We ran PBEsol with spin–orbit coupling + Landauer transport on B at the Σ3 (112)[1-10] symmetric tilt grain boundary (coherent twin) in bcc W (at interstitial sites, 8.13 atoms nm⁻² of solute) (remark: the same calculation in r2SCAN missed its lab check on pure metals' clean boundaries; may not be converged) and found that its specific resistance added to the clean boundary's is 0.3 fΩ m², its specific resistance is 1.49 fΩ m², its mean electron reflection probability is 53.8 % and its Landauer conductance per area is 0.3612 ×10¹⁵ S/m². We ran PBEsol on Mn impurity at the (21-31) twin boundary of hcp Ru (Γ = 1/0.93 atoms/nm²) (remark: only its sign in r2SCAN was checked against measurements) and found that its Rice-Wang change in the work of separation per solute atom (negative if embrittling) (solute left where the cleavage finds it) is -0.29 eV. We ran PBEsol (partly with r²SCAN force constants) + T-matrix and Boltzmann transport on a W dopant on a Ge site (W_Ge) in zinc-blende Ge0.5Si0.5 (F-43m, cubic) (modeled as ordered, q = -2 defects at 1E20/cm³, no phonon scattering by electrons or holes) (remark: the same calculation in r2SCAN missed its lab check on dopants that give free carriers; from a small supercell, whose images affect the defect strongly; the real, disordered material conducts heat much less well) and found that its lattice thermal conductivity at 300 K (free paths limited by boundaries to 20 nm) is 6.66 W/(m K), its lattice thermal conductivity at 300 K (free paths limited by boundaries to 100 nm) is 12.7 W/(m K) and its lattice thermal conductivity at 300 K (free paths limited by boundaries to 1000 nm) is 21.2 W/(m K). When H2O(ads) → OH(ads) + H(ads) on Rh(111) with 1.3 nm⁻² of preadsorbed hexafluoroacetylacetonate (1.57 nm² cell, hfac: hexafluoroacetylacetonate) is calculated with RPBE//rev-vdW-DF2, the activation barrier from the adsorbed reactant is 1.43 eV and the reverse activation barrier from the separately adsorbed products is 0.87 eV. When the reaction Al(EtCp)(CH3)2* → Al(EtCp)(CH3)* + CH3* on Al-terminated NiAl(100) is calculated with r²SCAN+rVV10//rev-vdW-DF2 (remark: the same calculation in rev-vdW-DF2 missed its lab check; an adsorbate's ring lies on the surface, and has nearly left its metal), the activation barrier from the adsorbed reactant is 0.52 eV. We ran transition-state theory on rev-vdW-DF2//r²SCAN+rVV10 on the reaction H* + H* → H2(g) (recombinative desorption) at two bonded surface atoms (Ga-H and N-H) on otherwise clean GaN(10-10), with one Si atom in the nearest like top site that isn't bonded to the site (1.32 nm² cell) (remark: r2SCAN+rVV10 missed its lab check on barriers) and found that its log10 of the rate constant of crossing the barrier in s⁻¹ (700 °C) is 1.6, its log10 of the rate constant of crossing the barrier in s⁻¹ (900 °C) is 3.6 and its log10 of the rate constant of crossing the barrier in s⁻¹ (1100 °C) is 5.1. When an O atom (bonded to 1 In and 3 Zn; 3.44 Å from the defect) at an O vacancy (charge 0; the missing O was bonded to 3 In and 1 Zn; nearest metals In at 1.9 Å, Zn at 2.3 Å, In at 2.4 Å, In at 2.5 Å and Zn at 2.8 Å) in non-crystalline In–Ga–Zn oxide with [In]:[Ga]:[Zn] = 2:1:3 is calculated with HSE06 on r²SCAN geometries (remark: such values missed their lab check; a learned potential made the glass; it may ionize in a larger cell), the quadrupole coupling C_Q of ¹⁷O is 2.74 MHz. We ran r²SCAN+rVV10 with HSE06 band edges on the Si interstitial (Si_i) in orthorhombic Sb2Se3 (remark: a lower state may be missing) and found that its zero phonon line (electron capture at charge +4) is 0.71 eV, its relaxation energy (electron capture at charge +4) is 0.23 eV, its mean phonon energy (electron capture at charge +4) is 12 meV, its lower bound on the Huang Rhys factor (electron capture at charge +4) is 19.0, its classical barrier to nonradiative capture (electron capture at charge +4) is 0.26 eV and its emission width at 300 K (electron capture at charge +4) is 0.26 eV. When a C atom (bonded to H and 2 C, and to 2 Ru of the surface) of intact adsorbed CoCp2 on clean (110)-oriented RuAl surface (adsorbed at a surface density of 1.00 × 10¹⁴ per cm²) is calculated with RPBE ΔSCF on r²SCAN+rVV10 geometries (remark: not checked against measurements; partly dissociated, with a bond stretched by over 18%; may be in another magnetic state; at best metastable, as a reacted form is lower), the core-level C 1s binding-energy shift (relative to C bonded to 4 H in gaseous CH4, after adding the adsorbate-free surface's work function) is -1.48 eV. When an ordered monolayer of the carboxylic acid C19H38O2 (R-COOH → RCOO* + ½ H2, R = octadecyl) on clean cobalt (0001) surface (packing density 5.44 molecules/nm², 2 per supercell) is calculated with optB88-vdW on rev-vdW-DF2 geometries (remark: not checked against measurements), the reaction energy per molecule (from the uncoated surface and the gas, negative if favourable) is -3.22 eV. We ran HSE06 ΔSCF on r²SCAN+rVV10 geometries on a C atom (in C16H40N4Ta, which has no bond to the surface; bonded to 3 H and C; one of 9 alike) of reacted Ta(NtBu)(NEt2)3 (turned into C16H40N4Ta (with H from the slab, with no bond to the surface)) on Si3N4(0001) (β phase, OH: 6.0 nm⁻², NH: 6.0 nm⁻²) (adsorbed at a surface density of 0.67 × 10¹⁴ per cm²) (remark: not checked against measurements; the surface is metastable, as it has a lower form; other products may be lower) and found that its core-level C 1s binding-energy shift (relative to C bonded to 3 H and C in gaseous Ta(NtBu)(NEt2)3, a mean over 9 such atoms) is 0.91 eV. When an O atom in an interstitial position near the boundary between orthorhombic Hf0.5Zr0.5O2(100) and amorphous SiO2 (z = 4.4 Å into a-SiO2 (z = 0 at interface 1), nearest bonded atoms 2 Si at q = 0 and 2 Si at q = -2) is calculated with r2SCAN (remark: one site in one model; the defect moves or rebonds away from this site; not converged with the cell's size; its depth differs with its charge; the same calculation in HSE06 missed its lab check), the effective correlation energy U (charge -1) is 1.69 eV. When a Zn atom (neighbours O at 1.91, 1.98 and 2.00 Å; H at 1.67 Å; nearest metal Zn at 2.86 Å; 1.67 Å from the defect) at an O vacancy holding one H (charge -1; as H on metal; the missing O was bonded to 1 In and 2 Zn; nearest metals Zn at 1.8 Å, In at 1.9 Å, Zn at 1.9 Å, In at 3.1 Å and Ga at 3.5 Å) in non-crystalline In–Ga–Zn oxide with [In]:[Ga]:[Zn] = 3:1:2 is calculated with LAK on r²SCAN geometries (remark: such values missed their lab check; a learned potential made the glass; it may ionize in a larger cell; metals trap two of the electrons, and in HSE06 such forms are almost never as stable as charge +1), the quadrupole coupling C_Q of ⁶⁷Zn is 26.7 MHz and the field-gradient asymmetry η is 0.57. We ran r2SCAN on P on B's site at the B core of the 30° Shockley partial in BAs (F-43m) (Burgers vector 1/6⟨112⟩, line along ⟨110⟩, glide plane (111), core structure: glide set, with its core atoms paired along the line, one defect per 13.5 Å of line) (remark: not checked against measurements; includes the potential of a charged line, which depends on the cell) and found that its transition level above the bulk valence band (+2/+1, at the core) is 0.56 eV. When a short-circuited Rh(111)/wurtzite Ga0.67Sc0.33N(0001)/Rh(111) capacitor (8 cation planes thick, zigzag-chain ordering of the rarer cation, fcc Rh adapted to the film's in-plane lattice, abrupt single-domain, at the interface that P is pointing toward) is calculated with r²SCAN+rVV10 (remark: not checked against measurements), the areal density of contacts from the film's Ga to the electrode's Rh is 15.3 per nm², the shortest length of contacts from the film's Ga to the electrode's Rh is 2.48 Å, the mean length of contacts from the film's Ga to the electrode's Rh is 2.73 Å, the areal density of contacts from the film's Sc to the electrode's Rh is 14.1 per nm², the shortest length of contacts from the film's Sc to the electrode's Rh is 2.63 Å and the mean length of contacts from the film's Sc to the electrode's Rh is 3.11 Å. We ran r2SCAN on an O atom (bonded to 2 In and 2 Zn; 2.99 Å from the defect) at interstitial H (charge -1; as a hydroxyl; nearest metals Zn at 2.5 Å, In at 2.8 Å, Zn at 2.9 Å, Zn at 3.1 Å and In at 3.1 Å) in amorphous indium-zinc oxide (1:2 In:Zn) (remark: such values missed their lab check; a learned potential made the glass; it may ionize in a larger cell; metals trap two of the electrons, and in HSE06 such forms are almost never as stable as charge +1) and found that its quadrupole coupling C_Q of ¹⁷O is -3.80 MHz and its field-gradient asymmetry η is 0.68. When a pair made of the O interstitial and a C interstitial (O_i–C_i) in 4H-SiC (total magnetization (μB): 1 for q = +1, 0 for q = 0) is calculated with r²SCAN + one-dimensional multiphonon theory with HSE06 coupling (remark: from an extrapolated curve; such values missed their lab check badly, and real capture can be far faster), the direct multiphonon capture cross-section at 300 K (hole capture at charge 0) is 8.5e-17 cm². We ran RPBE//rev-vdW-DF2 on the reaction Al(C2H5)(Cp)* → Al(C2H5)* + (Cp)* on Al-terminated Ni2Al3(10-11) (remark: an adsorbate's ring lies on the surface, and has nearly left its metal; the saddle has no imaginary mode on a rigid slab; the top lies below the separated reactants or products) and found that its activation barrier from the adsorbed reactant is -0.03 eV. We ran HSE06 ΔSCF on r²SCAN+rVV10 geometries on an I atom (bonded to Ga of the surface) of reacted SiH2I2 (split into SiH2 (on O) and 2 × I (on Ga)) on bare β-Ga2O3(010) (coverage 0.73 per nm²) (remark: not checked against measurements; the surface is metastable, as it has a lower form; other products may be lower) and found that its core-level I 3d5/2 binding-energy shift (relative to I bonded to Si in gaseous SiH2I2) is -1.55 eV. We ran r²SCAN on HSE06 geometries on Mg on Al's site in theta-Al2O3 (C2/m) (charge +1, spin 1, on the Al site with 6 O at a mean 1.93 Å, about Cs symmetry, nucleus: Mg with 6 O at 1.94 to 2.12 Å, part of the defect, 2.11 Å from the atom with the most spin) and found that its quadrupole coupling eQVzz/h of ²⁵Mg is -8.89 MHz and its net spin on the atom (in its Voronoi cell) is -0.007 electrons. We ran transition-state theory on rev-vdW-DF2//r²SCAN+rVV10 on the reaction C3H8(g) → CH(CH3)2* + H* (dissociative adsorption; CH(CH3)2 goes to the Al atom and H to the N atom) at two top atoms that face each other across a trough (bare Al and bare N) on clean AlN(10-10) (1.23 nm² cell) (remark: r2SCAN+rVV10 missed its lab check on barriers) and found that its log10 of the rate of crossing the barrier in s⁻¹ (from the gas at 1 Torr, per free site, 1100 °C) is 2.2, its log10 of the rate of crossing the barrier in s⁻¹ (from the gas at 1 Torr, per free site, 1350 °C) is 2.3, its log10 of the rate of crossing the barrier in s⁻¹ (from the gas at 1 Torr, per free site, 1600 °C) is 2.4, its log10 of the rate constant of crossing the barrier in s⁻¹ (from the adsorbed state, 1100 °C) is 10.5, its log10 of the rate constant of crossing the barrier in s⁻¹ (from the adsorbed state, 1350 °C) is 10.8 and its log10 of the rate constant of crossing the barrier in s⁻¹ (from the adsorbed state, 1600 °C) is 11.0. When Ta-doped InGaZnO4 (R3m, 11.1% of Zn sites substituted, 1.4×10²¹ cm⁻³) (crystal with Ga and Zn in separate layers, periodic array of neutral dopants, at the undoped r2SCAN lattice, second-lowest competing form, site symmetry m) is calculated with r2SCAN (remark: not checked against measurements), the energy relative to the preferred form with site symmetry m is 0.09 eV, the mean nearest-neighbor distance of Ta is 1.961 Å, the shortest nearest-neighbor distance of Ta is 1.882 Å, the longest nearest-neighbor distance of Ta is 2.264 Å and the displacement of Ta from the lattice site is 0.03 Å. We ran r²SCAN+rVV10 on a shorted PbTiO3 FeCAP (P4mm phase, (001) orientation) with RuO2-terminated SrRuO3(001) on both sides (PbO-terminated, 17 cation planes, SrRuO3 cubic perovskite electrodes strained to the film, abrupt single domain, full Ca substitution in the top terminal plane, P toward the bottom interface, planes numbered from the top) (remark: not checked against measurements) and found that its mean cation Bader charge in cation plane 13 is 1.44 e, its mean cation Bader charge in cation plane 14 is 2.31 e, its mean cation Bader charge in cation plane 15 is 1.43 e, its mean cation Bader charge in cation plane 16 is 2.30 e and its mean cation Bader charge in cation plane 17 is 1.44 e. When an O atom (bonded to 3 Ga at 1.83 to 1.95 Å) (the 3rd highest in coupling of 3 such) in amorphous Ga-Zn oxide (Ga:Zn = 5:1) (defect-free, quenched sample 4) is calculated with LAK on r²SCAN geometries (remark: such values missed their lab check; a learned potential made the glass), the quadrupole coupling C_Q of ¹⁷O is 3.70 MHz. We ran optB88-vdW on rev-vdW-DF2 geometries on an ordered monolayer of the alkyne C20H38 (R-C≡CH → RCC* + ½ H2, R = octadecyl) on clean silver (111) surface (remark: this kind of calculation missed its lab check) and found that its packing density with the lowest energy per molecule (out of 3.97, 4.63 and 5.56) is 5.56 molecules/nm². When an unsupported (111) film with a thickness of 0.65 nm, made of HfN (Fm-3m, cubic) (5-layer slab, Hf-terminated on both sides) is calculated with r2SCAN (remark: not checked against measurements; magnetic here, unlike the bulk, perhaps spuriously), the excess energy over the bulk crystal (0 K, surplus atoms referred to Hf metal) is 0.467 eV/atom and the excess energy per nominal surface area (0 K, surplus atoms referred to Hf metal) is 2.13 J/m². When adsorbed SiH3CH3 splitting into adsorbed CH3 and adsorbed SiH3 on the Si-terminated (110) facet of Mo3Si, precovered with 3.7 N(CH3)2 nm⁻² (1.35 nm² of surface per periodic cell) is calculated with r²SCAN+rVV10//rev-vdW-DF2 (remark: not checked against measurements; the layer rearranges into a higher form than its reference, and a lower one may exist; the search may have missed a lower arrangement of the layer), the reaction energy (each species adsorbed separately) is 0.78 eV. When a surface Ti atom (bonded to 8 Si, and to F of the adsorbate; 0.1 Å above the adsorbate-free surface's top heavy atom; one of 3 alike) beside reacted TaF5 (split into F4Ta (on Si and Ti) and F (on Ti)) on TiSi2(001) (Strukturbericht C54, clean surface) (adsorbed at a surface density of 0.64 × 10¹⁴ per cm²) is calculated with RPBE ΔSCF on r²SCAN+rVV10 geometries (remark: its lab check passed, but had no case like this; the thin slab distorts; the surface is metastable, as it has a lower form; its calibration, in a metal, may not carry over; other products may be lower), the core-level Ti 2p3/2 binding energy (from the Fermi level, calibrated to one measured line) is 454.14 eV. When the reaction SiH2N(CH3)2* → N(CH3)2* + SiH2* on Ni/Si-terminated NiSi(010) (axes b < a < c) is calculated with RPBE//rev-vdW-DF2 (remark: not checked against measurements), the reaction energy (each species adsorbed separately) is -0.11 eV. When an MFM capacitor at V = 0 (film: Pca21 Hf0.5Zr0.5O2 (001), both electrodes: W (110)) (8 cation planes thick, ordered alloy, bcc W strained to fit the film, abrupt single-domain model, polarization counted from cubic fluorite, with Ru in place of the metal of the electrode's first plane at its top interface, polarized away from the top interface, planes counted from the interface that the polarization points away from) is calculated with r²SCAN+rVV10 (remark: not checked against measurements), the mean cation Bader charge in cation plane 7 is 2.66 e and the mean cation Bader charge in cation plane 8 is 2.30 e. We ran HSE06 on Si on Ga's site with added H near the interface of Si3N4 on the polar faces of Al0.25Ga0.75N (site in Al0.25Ga0.75N, distance to interface 1 = 3.2 Å, Al0.25Ga0.75N(0001) metal face next to Si3N4) (remark: one site in one model; the passivant doesn't stay bonded at the defect; its depth differs with its charge; not checked against measurements) and found that its binding energy (positive if bound) relative to a free H atom (charge +1 before and after) is 0.71 eV. We ran PBEsol ΔSCF on r²SCAN+rVV10 geometries on a surface Ge atom (bonded to H and 3 Ge; 0.5 Å below the adsorbate-free surface's top heavy atom) beside the adsorbed product of the step H2O → OH* + H* (H2O dissociates at a bond to H) on adsorbate-free Ge(100) with buckled Ge-Ge dimers in a p(2×2) arrangement (adsorbed at a surface density of 0.78 × 10¹⁴ per cm²) (remark: a 3p hole stands in for the 3d one; the product may have lower forms) and found that its core-level Ge 3d5/2 binding energy (from the vacuum level of the adsorbate-free surface, calibrated to one measured line) is 33.84 eV and its core-level Ge 3d5/2 binding-energy shift (relative to the substrate's own line) is 0.01 eV.